DFT results

With r2SCAN+rVV10, we obtain for the reaction AlMe3 → AlMe2* + Me* (AlMe3 = trimethylaluminium) at a full inhibitor layer of butanethiol (bound by BuSH → C4H9S* + ½ H2; 6.1 per nm²) on clean W(110) (1.48 nm² periodic slab model) (remark: not checked against measurements; the inhibitors move aside, over an unknown barrier) an energy change of reaction from isolated reactants to adsorbed products of 1.82 eV. Calculations on the reaction OctPO3H2* → OctPO3H2 at a full inhibitor layer of octylphosphonic acid (bound by OctPO3H2 + OH* → PC8H17O3* + H* + H2O; 5.0 per nm²) on non-crystalline HfO$_2$ with 6.7 surface OH groups per square nanometer (1.19 nm² periodic slab model) with HSE06-D3(BJ)//r2SCAN+rVV10 (remark: r2SCAN+rVV10 missed its lab check on layers' densities and losses; one patch of a glass that a learned potential made) yield a reaction energy including product desorption of 2.42 eV.